Calculated properties

r²SCAN+D3(BJ) gives AlPSe3 in R3 a hole effective mass (harmonic mean over directions) of 0.567 mₑ. WC predicts that CsRbPdH4 in P-4n2, #118 (remark: doubtful) has a hole effective mass (harmonic mean over directions) of 8.743 mₑ. DFT-HSE06 predicts that Cs2AgCoI2Cl4 in C2/m, #12 has a hole effective mass (harmonic mean over directions) of 3.971 mₑ and an energy relative to the composition-weighted average of Cs2AgCoCl6 and Cs2AgCoI6 in their P-3m1 forms of 0.387 meV per atom. rVV10 predicts that a two-dimensional structure of MnPdO4 in C2/m, #12 (2 layers thick) (remark: not the ground state; doubtful) has a hole effective mass (harmonic mean over directions) of 3.346 mₑ. DFT-r2SCAN predicts that Ba4Sr4Cu3AgSb4 in P-43m, #215 has a hole effective mass (harmonic mean over directions) of 0.136 mₑ, a median photon energy hν for optical transitions of 1.005 eV and an energy relative to the composition-weighted average of BaSrAgSb and BaSrCuSb in their F-43m forms of 0.433 meV per atom. DFT-PBEsol gives InAl4N4As in I-4 a hole effective mass (harmonic mean over directions) of 1.877 mₑ. DFT (LDA) gives Y2Ag2S2TeSe in P1, #1 a hole effective mass (harmonic mean over directions) of 0.434 mₑ. DFT-r2SCAN gives NaSrBO3 in C2/m, #12 (remark: doubtful) a hole effective mass (harmonic mean over directions) of 2.736 mₑ. rev-vdW-DF2 predicts that a two-dimensional structure of Janus SnSSe in P3m1, #156 (1-layer) has a hole effective mass (harmonic mean over directions) of 0.351 mₑ. r²SCAN+D3(BJ) predicts that GaTaO4 in Pbcn, #60 has a hole effective mass (harmonic mean over directions) of 1.659 mₑ. r²SCAN+D3(BJ) predicts that a two-dimensional structure of Pt2S3Se in C2/m, #12 (2 layers thick) has a hole effective mass (harmonic mean over directions) of 0.875 mₑ. DFT-PBEsol gives InAl2P2Sb in I-4m2 a hole effective mass (harmonic mean over directions) of 0.207 mₑ, an isotropic shear modulus μ (Hill approximation) of 34.75 GPa, a Hill Young's modulus EH of 88.92 GPa, an elastic tensor component C11 of 121.7 GPa and an elastic tensor component C12 of 28.95 GPa. DFT-r2SCAN predicts that Sn3As2S6 in P-3, #147 has a hole effective mass (harmonic mean over directions) of 0.233 mₑ. rVV10 gives a sheet of In2SiS3 in P-1 (3 layers) a hole effective mass (harmonic mean over directions) of 2.318 mₑ. In the lab, ZnAs2 (monoclinic, P21/c) shows a hole mass of 2.45 m_e. DFT-PBEsol gives ZnAs2 in Pna21, #33 a hole effective mass (harmonic mean over directions) of 0.420 mₑ and a median photon energy hν for optical transitions of 3.369 eV. DFT-r2SCAN predicts that BaSrBi2O5 in Pnma has a hole effective mass (harmonic mean over directions) of 1.703 mₑ and an energy relative to the composition-weighted average of Sr2Bi2O5 and Ba2Bi2O5 in their Pnma forms of 3.255 meV per atom.